Computed values

Within r2SCAN+U, Fe₄K₁₃O₁₇ (#2) is found to have a V/N of 18 Å3/atom. Within r2SCAN meta-GGA, Ti3Co4GeSi2 (P3m1) is found to have a computed energy gap of 0.6 eV. Within r2SCAN+U, LiCo2O4 (P2/m) is found to have a density of 4.83 g/cm³ and an E_hull (compound itself excluded from the hull) of 48 meV atom⁻¹. Within r2SCAN meta-GGA, TiZnCu₂S₄ (#121) is found to have a density of 4.06 g/cm³, an E_hull (compound itself excluded from the hull) of 37 meV atom⁻¹ and a cohesive energy of 4.12 eV atom⁻¹. HfTlCsF₆ (#147) was studied in r2SCAN meta-GGA, where its V/N equals 19 Å3/atom. Ag₃Rb₃F₁₃ (#1) was studied in r2SCAN meta-GGA (remark: the magnetic order is undecided), where its magnetization M equals 0.1 Bohr magnetons per atom. ZrScCl₆ (#51) was studied in r2SCAN+rVV10, where its heat of formation equals -2.3 eV atom⁻¹. Ti2PoO6 (P-31m) was studied in r2SCAN meta-GGA, where its density equals 6.22 g/cm³, its E_hull (compound itself excluded from the hull) equals 3 meV atom⁻¹ and its cohesive energy equals 5.75 eV atom⁻¹. Within DFT (PBEsol), Fe₄LuSi₂ (#136) is found to have a heat of formation of -0.5 eV atom⁻¹. Within an optimally tuned hybrid with spin-orbit coupling, TiRaO₃ (#221) is found to have a computed energy gap of 2.9 eV. Within DFT (PBEsol), CuRh₂Si (#225) (compare: mixture) is found to have a PBEsol equilibrium volume of 12.34 Å3/atom and an energy of formation ΔEf (GGA-PBEsol) of -0.580 eV atom⁻¹. Within r2SCAN+U, CoNiF₆ (#15) is found to have a density of 4.07 g/cm³ and an E_hull (compound itself excluded from the hull) of 52 meV atom⁻¹. FeOF (iron oxyfluoride) (#14) was studied in HSE06 hybrid DFT, where its computed energy gap equals 4.2 eV. LiZnPS₄ (lithium zinc thiophosphate) (#112) (ion: Li, by: interstitial) was studied in the learned potential PET-MAD (on structures that it relaxed and DFT didn't), where its Li interstitial migration energy Em (machine learning interatomic potential) equals 0.32 eV and its 3D migration barrier of interstitial Li (machine-learning potential) equals 0.77 eV. Within DFT (PBE), VP₂O₇ (#15) is found to have a computed energy gap of 1.5 eV. Within HSE06 hybrid DFT, TiAg₂Br₆ (#5) is found to have a computed smallest direct gap of 2.05 eV.